Simulation summary

Fr2 O2 S2 U1 (C2/m) by r²SCAN shifted to the HSE06 gap with spin–orbit coupling => calculated absorption onset energy minus bandgap 0.22 eV, photon energy hν at the 10 per micron onset of direct absorption 2.78 eV, coefficient of direct absorption for 589 nm light 0.00 per μm, ideal solar cell efficiency η (thickness L = 0.5 μm, direct absorption) 11.6 %
Ge1 H1 Rb1 (P21/m) by r²SCAN with spin–orbit coupling => valence-band spin splitting 0.00 meV, VB spin-splitting coefficient α 0.00 eV Å, conduction-band spin splitting 0.00 meV, SOC-induced spin-splitting parameter α (conduction band) 0.00 eV Å